Ca7Si2Sb2 in R-3m was studied in r2SCAN meta-GGA, where its ρ equals 2.72 g/cm³, its energy above the convex hull of competing phases equals 38 meV per atom and its cohesive energy Ec equals 3.47 eV/atom.
SnBeLi2Se4 in Pc was studied in r2SCAN+rVV10, where its ρ equals 4.17 g/cm³, its energy above the convex hull of competing phases equals -5 meV per atom and its cohesive energy Ec equals 3.63 eV/atom.
Hf2SrBaO6 in I-42m was studied in DFT (PBE), where its ρ equals 7.80 g/cm³, its energy above the convex hull of competing phases equals 12 meV per atom and its cohesive energy Ec equals 6.82 eV/atom.
Within r2SCAN meta-GGA, Cu2BeSiSe4 in I-42m is found to have a ρ of 5.06 g/cm³, an energy above the convex hull of competing phases of 37 meV per atom and a cohesive energy Ec of 3.77 eV/atom.